Calculated properties

CHGNet 0.3.0 (machine-learned potential) gives indium chromium fluoride (In2CrF4) in #139 a V/N of 18.4 Å³ per atom.